Simulation summary

Formula; Space group; Case; Method; V/N [A^3/atom]
tetragonal NiRu₅; P4/mmm, no. 123; -; HSE06 hybrid DFT; 12.8
hexagonal CuVSe₂; P6₃mc, no. 186; -; PET-OMat-S (machine-learned potential); 17.7
orthorhombic Pb₂Zr₂CGe₃; Pmm2, no. 25; -; r2SCAN meta-GGA; 26.3
orthorhombic MnFe₃B₂; Fmm2, no. 42; -; r2SCAN meta-GGA; 9.3
tetragonal MgAu₂SiTe₄; I-4, no. 82; -; r2SCAN meta-GGA; 30.5
rhombohedral Al₂B₃P₄Sb; R3m, no. 160; -; r2SCAN+SOC; 16.5
rhombohedral ZnMg₄S₅; R3m, no. 160; -; HSE06 hybrid DFT; 22.1
cubic AlPtSi; F-43m, no. 216; -; DFT (PBEsol); 16.2
tetragonal ReK₂RbO₄; I-4, no. 82; biaxially strained by -1.6% in the (001) plane; LC-ωPBE; 19.5
hexagonal InTi₂N; P6₃/mmc, no. 194; -; PET-OMat-S (machine-learned potential); 14.6
tetragonal PtTiO₄; I4₁md, no. 109; -; DFT (PBEsol); 10.6
monoclinic B₃PAsSb; Cm, no. 8; -; r2SCAN meta-GGA; 14.3
K5AgO2S; P4/mmm; -; SCAN+rVV10; 27.0
rhombohedral AlBN₂; R3m, no. 160; under an applied pressure of 3 GPa; TM; 8.1
tetragonal Cu₂NaPSe₄; I-42m, no. 121; -; HSE06 hybrid DFT; 22.7
tetragonal AlSc₃N₄; I4/mmm, no. 139; biaxially strained by +0.5% in the (001) plane; DFT (PBEsol); 10.6
chalcopyrite CuBSe₂; I-42d, no. 122; -; r2SCAN+D3(BJ)-ATM; 16.7
Al4CN2O; I-42m; at 6 GPa; PET-OMAD-S (machine-learned potential); 10.5
orthorhombic Mg₃Sr₃Ca₅Ba; Cmm2, no. 35; -; DFT (PBEsol); 39.7
orthorhombic Si₃C; Imm2, no. 44; biaxially strained by -4.5% in the (001) plane; vdW-DF3-opt2; 14.1
monoclinic ZnAg₂Sr₃; P2/m, no. 10; -; r2SCAN+D3(BJ); 28.6
Ti2CSi; P63/mmc; +1.5% biaxial strain in the (0001) plane; HSE06 hybrid DFT; 12.9
trigonal HgMgS₂; P3m1, no. 156; -; SevenNet-0 (machine-learned potential); 25.1
tetragonal ZnMgO₂; I4₁/amd, no. 141; -0.8% [001] uniaxial strain; rigid-ion Morse (force field); 9.3